Calculations on MoSeTe (P-3m1, No. 164) with optB88-vdW (remark: doubtful: it includes the strain energy of another functional's geometry) yield an E − E(P-6m2 order, 0% unlike pairs) of -1.568 meV/atom.